BaMgTe₂O₇ in Ama2, at 300 kelvin | DFT-r2SCAN | phonon frequency below which 50% of the heat is carried: 58 cm^-1 | phonon frequency below which 90% of the heat is carried: 240 cm^-1
CuAlF₆ in R3̄, at 300 kelvin | DFT-r2SCAN | phonon frequency below which 50% of the heat is carried: 94 cm^-1 | phonon frequency below which 90% of the heat is carried: 242 cm^-1
K₂GeAs₂ in Ibam, at 300 kelvin | r2SCAN+rVV10 | phonon frequency below which 50% of the heat is carried: 37 cm^-1 | phonon frequency below which 90% of the heat is carried: 143 cm^-1
Sr₂HfS₄ in Pbam, at 300 kelvin | r2SCAN+rVV10 | phonon frequency below which 50% of the heat is carried: 51 cm^-1 | phonon frequency below which 90% of the heat is carried: 143 cm^-1
FeO in C2/c, at 600 K | r2SCAN+U | phonon frequency below which 50% of the heat is carried: 97 cm^-1 | phonon frequency below which 90% of the heat is carried: 241 cm^-1
BaY₂S₄ in Pnma, at 600 kelvin | r2SCAN+rVV10 | phonon frequency below which 50% of the heat is carried: 48 cm^-1 | phonon frequency below which 90% of the heat is carried: 125 cm^-1
LaPS₄ in I4₁/acd, at 600 kelvin | r2SCAN+rVV10 | phonon frequency below which 50% of the heat is carried: 28 cm^-1 | phonon frequency below which 90% of the heat is carried: 62 cm^-1
CaZrO₃ in Cmcm, at 300 kelvin | DFT-r2SCAN | phonon frequency below which 50% of the heat is carried: 101 cm^-1 | phonon frequency below which 90% of the heat is carried: 302 cm^-1